crystal & symmetry & system & method & remark & result \\
\hline
(313) twin in C54-type TiSi2 & - & with a the shortest axis and c the longest & DFT-r2SCAN & not checked against measurements & grain boundary formation energy 1.348 J/m2; V_xs/A 0.15 Å \\
an isolated pair of neutral Ru and Pt atoms & - & lowest electronic state found, head-on collision, by centre-of-mass energy & scalar-relativistic CCSD(T) & not checked against measurements; lacks spin-orbit coupling, which matters here & distance of closest approach r_0 at E = 1 eV 1.830 Å; distance of closest approach r_0 at E = 3 eV 1.762 Å; distance of closest approach r_0 at E = 10 eV 1.617 Å; distance of closest approach r_0 at E = 30 eV 1.424 Å; distance of closest approach r_0 at E = 100 eV 1.185 Å \\
*CH2OH → *CHOH + *H on Al3Ti(110) (Al-terminated) & - & - & harmonic transition-state theory on RPBE//rev-vdW-DF2 & - & log10 of the forward rate coefficient in s⁻¹ at 200 °C 0.7; log10 of the forward rate coefficient in s⁻¹ at 300 °C 2.8; log10 of the forward rate coefficient in s⁻¹ at 400 °C 4.3; log10 of the site-normalized backward rate constant in s⁻¹ at unit coverages, 300 °C 10.5 \\
gas-phase reaction SnMe3(nPr) → SnHMe3 + propene & - & - & transition-state theory on ωB97M(2)//PBE0-D3(BJ) & not checked against measurements & decadic logarithm of k∞ in s⁻¹ at a temperature of 200 °C -22.2; decadic logarithm of k∞ in s⁻¹ at a temperature of 300 °C -16.0; decadic logarithm of k∞ in s⁻¹ at a temperature of 400 °C -11.6 \\
Ba-substituted Pbca HfO2 (antipolar orthorhombic), Ba/(all cations) = 3.12%, compensating O vacancy site fraction = 1.56% & - & fully relaxed, single Hf31BaO63 SQS & HSE06 on r²SCAN+rVV10 geometries & not checked against measurements & theoretical E_g (counting any defect levels) 5.84 eV \\
gas-phase reaction IrF3 + H2 → IrHF2 + HF & - & - & ωB97M(2)//PBE0-D3(BJ) & not checked against measurements; oxidative addition wasn't searched & one-step activation enthalpy at 298 K relative to the separated reactants 12.1 kJ mol⁻¹ \\
the gas-phase oxygen transfer MoO2(acac)2 + CO → MoO(acac)2 + CO2 & - & acac: acetylacetonate & ωB97X-D3(BJ) & spin-contaminated & molar activation entropy from infinitely separated reactants along the singlet reaction path at 1 bar and 298 K -147.2 J/(mol K); ZPVE term in the enthalpy barrier for the singlet channel with respect to infinitely separated reactants 1.4 kJ mol⁻¹ \\
reaction [Ge(OH)6]²⁻ + C2H4O2 ⇌ [Ge(C2H3O2)(OH)5]²⁻ + H2O in aqueous solution & - & ligand, in any protonation state: acetate & r²SCAN-D4/SMD//B3LYP-D4 with no outer waters & not checked against measurements, and ωB97M-V/SMD's mean absolute error on binding constants is 8.1 log units & decadic logarithm of K_eq at 25 °C 7.1 \\
bixbyite In2O3 & Ia-3, No. 206 & Be_In, charge -1, on the In site with 6 O at 2.13 to 2.23 Å, atom: O with 3 In at 2.06 to 2.14 Å, 3.1 Å from the defect & r²SCAN ΔSCF & such values missed their lab check & change in oxygen 1s binding energy from its perfect-crystal value -1.15 eV; O 1s initial-state CLS vs. defect-free bulk -1.19 eV; final-state relaxation contribution to the O 1s BE shift from the perfect-lattice value 0.04 eV \\
amorphous oxide with a metal composition of In:Ga:Zn = 1:1:4 & - & In atom (neighbours O at 2.07, 2.12, 2.13, 2.16 and 2.29 Å; nearest metal Zn at 3.11 Å; 5.38 Å from the defect) at an O vacancy holding one H (charge 0; as H on metal; the missing O was bonded to 2 Ga and 2 Zn; nearest metals Zn at 1.4 Å, Ga at 1.9 Å, Ga at 2.3 Å, Zn at 2.6 Å and Zn at 3.0 Å) & DFT-r2SCAN & not checked against measurements; a learned potential made the glass; this method's Ga and In couplings were 30 to 70% too small in two measured radicals; the isotropic part lacks core polarization; this form is never the stable one in HSE06 & isotropic hyperfine interaction with the indium-115 nucleus -36.3 MHz; principal value of A(¹¹⁵In) with the smallest magnitude -34.9 MHz; principal value of A(¹¹⁵In) with the second-largest magnitude -35.2 MHz; principal ¹¹⁵In hyperfine coupling constant of greatest magnitude -38.7 MHz \\
MgO & - & N_O & DD-RSH-CAM & the host's gap may be too wide; this method missed its lab check & (+/0) level relative to the valence band maximum 2.50 eV; (+/0) level's depth below the conduction band minimum 6.03 eV; (0/−) level relative to the valence band maximum 3.94 eV; (0/−) level's depth below the conduction band minimum 4.59 eV \\
Ti5Si3 & P63/mcm & dissolved Sn, rich limits set by the pure elements or spontaneous vacancies, ignoring other compounds & RPBE on r²SCAN geometries & not checked against measurements; this route is in doubt & Q_int (equilibrium, Ti-rich, from the most stable site) 4.40 eV; Q_int (equilibrium, Si-rich, from the most stable site) 2.99 eV \\
gaseous GaH(NH3) & - & name: amminehydridogallium & r²SCAN-D4//ωB97X-D3(BJ) & not checked against measurements; the ion is at best metastable & vertical detachment energy of the anion (weakly bound fragments) 0.45 eV \\
Pd2Be & I4/mmm, No. 139 & Fuchs–Sondheimer p = 0, no grain-boundary scattering, averaged over orientations & PBEsol + a Boltzmann size-effect model & not checked against measurements; its bulk resistivity comes from a calculation that missed its lab check & square-wire resistivity at 295 K and 5 nm linewidth 21.0 μΩ-cm; square-wire resistivity at 295 K and 10 nm linewidth 12.5 μΩ-cm; square-wire resistivity at 295 K and 20 nm linewidth 8.14 μΩ-cm; square-wire resistivity at 295 K and 50 nm linewidth 5.43 μΩ-cm \\
Sc-doped wurtzite GaN with Sc on 33.3% of cation sites & - & (0001) film, ε_xx = ε_yy = +3%, single SQS cell (Ga32Sc16N48) & DFT-PBEsol & not checked against measurements & static dielectric tensor component ε_11 = ε_22 at constant strain (3 ∥ c) 12.09; static k value along c at fixed strain 16.96 \\
(101) facet of SiO2 (α-cristobalite) terminated by OCH3 at an areal density of 4.9 nm⁻² & - & band of the symmetric C-H stretch of CH3 bonded to O (8 modes per cell), in-plane cell area of 1.6 nm² & r²SCAN+rVV10 & not checked against measurements & infrared band strength per cell for out-of-plane polarisation 130 km/mol \\
free-standing (101) slab of polar orthorhombic (Pca21) Hf0.5Zr0.5O2 with 8 cation layers & - & polar axis c, Hf and Zr in alternate planes, at -3% biaxial strain, bare, faces named by its polarization as cut & one-shot HSE06 on r²SCAN+rVV10 orbitals and geometries & not checked against measurements & excess energy of the equally strained parent bulk over the zero-strain bulk monoclinic polymorph (P21/c) 144.4 meV per cation \\
gaseous CrOF & - & name: fluorooxochromium & ωB97M-V without VV10//ωB97X-D3(BJ) & not checked against measurements & orientationally averaged static electronic polarizability 5.38 Å³ \\
bare TiN(100) surface & - & C atom (bonded to O and 2 C) of intact adsorbed acetylacetone (enol), coverage 0.86 × 10¹⁴ cm⁻² & r²SCAN ΔSCF on r²SCAN+rVV10 geometries & not checked against measurements & core-level C 1s binding-energy shift (relative to C bonded to O and 2 C in gaseous Hacac, 1.25, 1.43 and 1.50 Å from its heavy neighbours, after adding the adsorbate-free surface's work function) -4.12 eV; initial-state part of the C 1s shift (relative to C bonded to O and 2 C in gaseous Hacac, 1.25, 1.43 and 1.50 Å from its heavy neighbours, after adding the adsorbate-free surface's work function) -1.25 eV; final-state (screening) part of the C 1s shift (relative to C bonded to O and 2 C in gaseous Hacac, 1.25, 1.43 and 1.50 Å from its heavy neighbours, after adding the adsorbate-free surface's work function) -2.87 eV \\
gas-phase dissociative ionization e⁻ + AlH3(PMe3) → AlH2(PMe3)⁺ + H + 2 e⁻ & - & - & CCSD(T)//ωB97X-D3(BJ) & not checked against measurements & 0 K thermochemical threshold energy 8.86 eV \\
wurtzite GaN & P63mc & Cu on Ga's site, charge -1, spin 1/2, about Cs symmetry, nucleus: Cu with 4 N at 1.96 to 2.05 Å, part of the defect and with the most spin & r²SCAN on HSE06 geometries & transition-metal guests' couplings missed their lab check; the orbital term is left out, and may be large & ⁶³Cu anisotropic hyperfine constant b (A∥ = a + 2b) 236 MHz \\
IrCl(CO)2 + SiH2Cl2 → IrH(SiHCl2)Cl(CO)2 (gas phase, oxidative addition) & - & - & ωB97M-V//ωB97X-D3(BJ) & this method missed its lab check on transition metals' reaction enthalpies & H(products) − H(reactants) at 298 K -139.3 kJ mol⁻¹; Gibbs free energy change for the reaction at 100 °C and 1 bar -74.4 kJ mol⁻¹; Gibbs free energy change for the reaction at 200 °C and 1 bar -56.2 kJ mol⁻¹; Gibbs free energy change for the reaction at 300 °C and 1 bar -38.0 kJ mol⁻¹; Gibbs free energy change for the reaction at 400 °C and 1 bar -20.0 kJ mol⁻¹ \\
dissociation RhO(Me-amd)* → RhO* + Me-amd* on the Rh(111) surface & - & Me-amd: N,N'-dimethylacetamidinate & harmonic transition-state theory on rev-vdW-DF2 & this method missed its lab check on barriers & log10 of the forward rate coefficient in s⁻¹ at 200 °C 6.6; log10 of the forward rate coefficient in s⁻¹ at 300 °C 7.9; log10 of the forward rate coefficient in s⁻¹ at 400 °C 8.8; log10 of the site-normalized backward rate constant in s⁻¹ at unit coverages, 300 °C 11.2 \\
an extra Ir atom in amorphous HfO2 & - & charge 0, mean over cells' lowest sites & DFT-r2SCAN & not checked against measurements; a learned potential made the glass; the glass settled further in some cells & E_sol vs. bulk Ir 3.58 eV; solution energy relative to a free Ir atom -3.52 eV \\
the gas-phase dissociation HfCl(NH2)2⁻ → HfCl(NH2)⁻ + NH2 & - & - & ωB97M-V//ωB97X-D3(BJ) & not checked against measurements & E_diss at 0 K 4.27 eV \\
the aqueous cleavage of the Si-Si bond of SiH(OSiH3)(SiH3)-SiH3 (a cluster model of silicon's native oxide) by water & - & 3 further explicit waters, in pure water, associative path & DLPNO-CCSD(T)/CBS//B3LYP-D4 plus ωB97M-V/SMD solvation & this method missed its lab check; the change with temperature is unreliable & log10 of the reaction rate per bond in 1/s from the Eyring equation for pure water at 80 °C -6.6; log10 of the reaction rate per bond in 1/s from the Eyring equation for pure water at 160 °C -4.5 \\
e + SnCl3I → I + SnCl3+ + 2e (dissociative ionization, gas phase) & - & - & CCSD(T)//ωB97X-D3(BJ) & not checked against measurements & 0 K thermochemical threshold energy 11.08 eV \\
B6O & R-3m & - & RPBE//rev-vdW-DF2 & not checked against measurements & harmonic-phonon reaction enthalpy for formation from α-boron and O2 gas (298 K, 1 bar) -0.642 eV/atom \\
gas-phase dissociative ionization e⁻ + InH(NMe3) → In(NMe3)⁺ + H + 2 e⁻ & - & - & PBE0-D3(BJ)//ωB97X-D3(BJ) & not checked against measurements & 0 K thermochemical threshold energy 7.25 eV \\
electron-induced loss of a singly charged oxygen cation from gas-phase SeOCl leaving neutral SeCl and 2 free electrons & - & - & ωB97M-V//ωB97X-D3(BJ) & not checked against measurements & 0 K thermochemical threshold energy 17.63 eV \\
scission of chemisorbed SiN into N and Si adatoms on Si-terminated TaSi2(10-12) & - & - & optB88-vdW//rev-vdW-DF2 & not checked against measurements; the surface itself rearranges & reaction energy for separately adsorbed reactants and products 0.23 eV \\
Au2Al & Pnma, No. 62 & DFT-r2SCAN optimised structure, b_0 < a_0 < c_0 & DFT-HSE06 & - & ρλ along the a axis at constant λ 14.1 ×10⁻¹⁶ Ω m²; (ρ₀λ)_b, constant mean free path 11.5 ×10⁻¹⁶ Ω m²; (ρ₀λ)_c, constant mean free path 22.2 ×10⁻¹⁶ Ω m²; product of bulk resistivity and electron mean free path ρ_0λ (constant λ, conductivity averaged over directions) 14.8 ×10⁻¹⁶ Ω m² \\